formula & symmetry & theory & atomic volume [A^3/atom] \\
\hline
intermetallic TiNb4Mo3 & Im-3m, #229 & r2SCAN & 17 \\
AuAlS2 & P63/mmc & r2SCAN+rVV10 & 19 \\
RuSeS & P213 & r2SCAN & 16 \\
calcium nickel antimonide CaNi3Sb2 & C2/m, #12 & r2SCAN & 18 \\